Simulation summary

crystal; symmetry; case; theory; remark; calculated band gap [eV]
(11-20)-oriented hexagonal ScAuIn surface; #187; film thickness 9.3 Å; LDA; -; 0.0
tetragonal Ta8Sn; #139; -; PBEsol; -; 0.0
(11-20)-oriented rhombohedral MgHg2ZnS4 surface; #160; film thickness 4.0 Å; HISS; -; 3.7
monoclinic VAlO3; #11; -; HISS; not the ground state; 4.4